DFT results

DFT-HSE06 predicts that TlHBr (Immm) has a computed band gap of 3.45 eV.
DFT-HSE06 predicts that LaNiZnGe2 (I-4m2) (at the lattice parameters of LaPdZnGe2) has a computed band gap of 0.00 eV.
AM05 predicts that SrCaPtAg (C2) has a computed band gap of 0.00 eV.
RS-DDH predicts that Pb2MgN6C6O6 (R-3) has a computed band gap of 5.65 eV.
DFT-PBEsol gives antipolar orthorhombic hafnium dioxide a computed band gap of 4.23 eV. As measured, HfO2 (phase not stated) has a band gap of 6.0 eV.
PBEsol+D3(BJ) gives ordered MgAs0.5P3.5 (P1) ((001)-plane biaxial strain: -2%) a computed band gap of 0.26 eV.
HISS predicts that Al6P2AsSb3 (P3m1) has a computed band gap of 1.26 eV.
DFT (LDA) gives AgCuZnSiSe4 (I-4) a computed band gap of 0.24 eV.